Calculated properties

crystal  system  theory  remark  result
amorphous phase of Al2SiO5  reaction Si-O + HF → Si-F + H-O of one molecule with one Si-O bond, one site chosen for a low-lying TS, bond length 1.57 Å, attacked Si neighbors: 4 O, leaving O neighbors: 1 Si + 1 Al, Si–O–Al angle: 121°  r2SCAN+rVV10  this method missed its lab check on reaction energies; a learned potential made the glass; other bonds change too; the search is unsure in glasses with a metal; the attacked bond doesn't fully break  Gibbs free energy of reaction at 25 °C with each gas at 1 bar -0.22 eV; Gibbs free energy of reaction at 400 °C with each gas at 1 bar 0.37 eV; Gibbs free energy of reaction at 900 °C with each gas at 1 bar 1.13 eV
amorphous phase of Al2O3  reaction Al-O + HCl → Al-Cl + H-O of one molecule with one Al-O bond, for cleavage of one 1.88 Å bond selected for a low transition-state energy, where the attacked Al has 5 O neighbors and the departing O has 3 Al neighbors, with angles of 94° and 131° to the bond at that O  r2SCAN+rVV10  this method missed its lab check on reaction energies; a learned potential made the glass; other bonds change too; the search is unsure in glasses with a metal; the molecule falls apart with no barrier; the attacked bond doesn't fully break  Gibbs free energy of reaction at 25 °C with each gas at 1 bar 0.16 eV; Gibbs free energy of reaction at 400 °C with each gas at 1 bar 0.75 eV; Gibbs free energy of reaction at 900 °C with each gas at 1 bar 1.50 eV
amorphous hydrogenated silicon carbide (a-SiC:H) containing 42 at.% hydrogen (Si40C44H60 model)  reaction Si-H + H2 → Si-H + H2 of one molecule with one Si-H bond, one site selected for low final-state energy, d(Si–H) = 1.5 Å, attacked Si with 1 H and 3 C neighbors, leaving H with 1 Si  r2SCAN+rVV10  this method missed its lab check on reaction energies; the glass is a bond-switching model; an exchange, so it measures only a rearrangement of the glass  reaction free energy (25 °C, 1 bar of each gas, by-product in the gas phase) 0.00 eV; reaction free energy (400 °C, 1 bar of each gas, by-product in the gas phase) 0.00 eV; reaction free energy (900 °C, 1 bar of each gas, by-product in the gas phase) 0.00 eV
amorphous phase of Hf2Si2O5N2  reaction Hf-O + H2O → Hf-OH + H-O of one molecule with one Hf-O bond, at one 1.89 Å bond picked as typical, with the attacked Hf bonded to 3 O and 2 N, and the leaving O to 1 Si and 1 Hf at an angle of 157° to the bond  r2SCAN+rVV10  this method missed its lab check on reaction energies; a learned potential made the glass; the search is unsure in glasses with a metal; the attacked bond doesn't fully break  Gibbs free energy of reaction at 25 °C with each gas at 1 bar 0.87 eV; Gibbs free energy of reaction at 400 °C with each gas at 1 bar 1.49 eV; Gibbs free energy of reaction at 900 °C with each gas at 1 bar 2.28 eV
hydrogenated amorphous silicon carbonitride (a-SiCN:H, 21 at.% H, Si46N32C26H28 cell)  reaction Si-H + H2O → Si-OH + H2 of one molecule with one Si-H bond, at one 1.49 Å Si–H bond selected for a low transition-state energy, attacked Si coordinated by 1 H, 1 N and 2 C, leaving H by 1 Si  r2SCAN+rVV10  this method missed its lab check on reaction energies; the glass is a bond-switching model; this glass's gap and easiest reactions may be those of defects  reaction free energy (25 °C, 1 bar of each gas, by-product in the gas phase) -1.07 eV; reaction free energy (400 °C, 1 bar of each gas, by-product in the gas phase) -0.96 eV; reaction free energy (900 °C, 1 bar of each gas, by-product in the gas phase) -0.86 eV
amorphous SiOCN with 11 at.% H (Si40O40N18C10H14 model)  reaction Si-O + HF → Si-F + H-O of one molecule with one Si-O bond, for one 1.63 Å Si–O bond chosen for its low-energy transition state, attacked Si coordinated by 4 O, leaving O by 2 Si, Si–O–Si angle 144°  r2SCAN+rVV10  this method missed its lab check on reaction energies; the glass is a bond-switching model  Gibbs free energy of reaction at 25 °C with each gas at 1 bar -0.82 eV; Gibbs free energy of reaction at 400 °C with each gas at 1 bar -0.25 eV; Gibbs free energy of reaction at 900 °C with each gas at 1 bar 0.48 eV
hydrogenated amorphous silicon nitride (SiN:H) with 20% H (modelled as Si44N62H26)  reaction Si-N + H2O → Si-OH + H-N of one molecule with one Si-N bond, at one 1.74 Å bond picked for a low transition state, with the attacked Si bonded to 4 N, and the leaving N to 1 H and 2 Si at angles of 115° and 124° to the bond  r2SCAN+rVV10  this method missed its lab check on reaction energies; the glass is a bond-switching model; the attacked bond doesn't fully break  Gibbs free energy of reaction at 25 °C with each gas at 1 bar -0.28 eV; Gibbs free energy of reaction at 400 °C with each gas at 1 bar 0.36 eV; Gibbs free energy of reaction at 900 °C with each gas at 1 bar 1.18 eV
amorphous SiBCN with 8 at.% H (Si28B24N54C8H10 model)  reaction Si-C + HF → Si-F + H-C of one molecule with one Si-C bond, one 1.82 Å Si-C bond singled out for a low TS, attacked Si center bearing 3 N and 1 C, outgoing C attached to 1 B and 2 Si with its other bonds 106° and 133° from the one that breaks  r2SCAN+rVV10  this method missed its lab check on reaction energies; the glass is a bond-switching model; other bonds change too; this glass's gap and easiest reactions may be those of defects; the attacked bond doesn't fully break; counted from a lower form of the glass  Gibbs free energy of reaction at 25 °C with each gas at 1 bar -1.04 eV; Gibbs free energy of reaction at 400 °C with each gas at 1 bar -0.45 eV; Gibbs free energy of reaction at 900 °C with each gas at 1 bar 0.31 eV
BSG (Si30B8O72, B:Si = 4:15)  reaction B-O + NH3 → B-NH2 + H-O of one molecule with one B-O bond, one site chosen for a low-lying TS, bond length 1.36 Å, attacked B neighbors: 3 O, leaving O neighbors: 1 B + 1 Si, B–O–Si angle: 141°  r2SCAN+rVV10  this method missed its lab check on reaction energies; the glass is a bond-switching model  Gibbs free energy of reaction at 25 °C with each gas at 1 bar 0.21 eV; Gibbs free energy of reaction at 400 °C with each gas at 1 bar 0.81 eV; Gibbs free energy of reaction at 900 °C with each gas at 1 bar 1.56 eV
hydrogenated amorphous silicon carbonitride (a-SiCN:H, 39 at.% H, Si36N22C28H54 cell)  reaction Si-C + HBr → Si-Br + H-C of one molecule with one Si-C bond, scission of one 1.92 Å bond chosen for its low-lying transition state, with 2 N and 2 C around the attacked silicon and 1 H and 3 Si around the leaving carbon, whose other bonds lie 93°, 102° and 146° from it  r2SCAN+rVV10  this method missed its lab check on reaction energies; the glass is a bond-switching model  Gibbs free energy of reaction at 25 °C with each gas at 1 bar -0.36 eV; Gibbs free energy of reaction at 400 °C with each gas at 1 bar 0.25 eV; Gibbs free energy of reaction at 900 °C with each gas at 1 bar 1.03 eV
amorphous HfSiO4  reaction Si-O + H2 → Si-H + H-O of one molecule with one Si-O bond, at one 1.61 Å bond picked as typical, with the attacked Si bonded to 4 O, and the leaving O to 2 Si at an angle of 136° to the bond  r2SCAN+rVV10  this method missed its lab check on reaction energies; a learned potential made the glass; other bonds change too; the search is unsure in glasses with a metal; the attacked bond doesn't fully break  Gibbs free energy of reaction at 25 °C with each gas at 1 bar 2.35 eV; Gibbs free energy of reaction at 400 °C with each gas at 1 bar 2.83 eV; Gibbs free energy of reaction at 900 °C with each gas at 1 bar 3.48 eV
amorphous phase of SiO2  reaction Si-O + H2O → Si-OH + H-O of one molecule with one Si-O bond, one typical bond, r = 1.63 Å, θ(Si–O–Si) = 126°, nearest neighbors of attacked Si: 4 O, of leaving O: 2 Si  r2SCAN+rVV10  this method missed its lab check on reaction energies; a learned potential made the glass  Gibbs free energy of reaction at 25 °C with each gas at 1 bar 1.10 eV; Gibbs free energy of reaction at 400 °C with each gas at 1 bar 1.71 eV; Gibbs free energy of reaction at 900 °C with each gas at 1 bar 2.49 eV